Computed values

rock-salt scandium monobismuthide / DFT-r2SCAN / width of the energy window where the principal components of Re ε differ in sign: 0.00 eV / C*: 1 / CIE L*: 74 / CIELAB a*: 1 / color coordinate b*: -1 / plasma energy (minimum over polarisation directions): 2.49 eV
AcGa₂ (P6/mmm, #191) / phonons alone in r2SCAN, at 300 K / electronic mean free path ℓ at T = 300 K calculated with r²SCAN: 4.2 nm
Mg₂HgGa (Fm3̄m, #225) / DFT-r2SCAN / heat of formation: -0.16 eV/atom
AgLaTe₂ (P2₁/c, #14), temperature: 300 / Boltzmann equation in PET-OMat, on a structure that the potential relaxed and DFT didn't / off-diagonal share of the lattice thermal conductivity at 300 K in an MLIP-based BTE calculation: 26 % / MLIP-BTE ratio of four-phonon to total scattering for heat-conducting modes at T = 300 K: 14 % / phonon mean-free-path at a normalised accumulated thermal conductivity of 0.5 at 300 K (Peierls–Boltzmann equation, ML interatomic potential): 16.8 nm
LaNiBiH₂ (P6₃/mmc, #194) / DFT-r2SCAN / heat of formation: -0.61 eV/atom
ZnBN (P3̄m1, #164) / r2SCAN+rVV10 / density: 4.58 g/cm^3 / formation energy ΔEcp relative to the most competing phases: 26 meV/atom / energy of cohesion: 5.17 eV/atom / electronic density of states at the Fermi level N(EF): 0.06 per eV per atom
RbCu₂S₂ (Pnnm, #58) / rev-vdW-DF2 / heat of formation: -0.55 eV/atom
LiPdCuH₂ (P3m1, #156) / DFT-r2SCAN / heat of formation: -0.17 eV/atom
TlPbO₃ (R3c, #161) / r2SCAN, from the Fermi surface / ⟨ωp⟩: 2.27 eV
PdBi₂ (I4/mmm, #139) / phonons alone in r2SCAN, at 300 K / electronic mean free path ℓ at T = 300 K calculated with r²SCAN: 3.6 nm
LiMgPtSn (F-43m) / DFT-r2SCAN / ρ(300 K): 8.9 uOhm cm
Mn₃GeC (Pm3̄m, #221) / DFT-r2SCAN / calculated electronic band gap: 0.00 eV
Cd(IO₃)₂ (cadmium(II) iodate) (P3, #143) / DFT-r2SCAN / calculated electronic band gap: 3.77 eV
Nd3InC (Pm-3m), (111) surface / DFT-r2SCAN (remark: perhaps lowered by a distortion) / γ_surf: 1.07 J/m²
K₂AgAsBr₆ (Fm3̄m, #225) / r2SCAN+rVV10 / me*: 0.27 m0
CrS₂ (chromium disulfide) (P4₂/mnm, #136) / r2SCAN+rVV10 / heat of formation: -0.69 eV/atom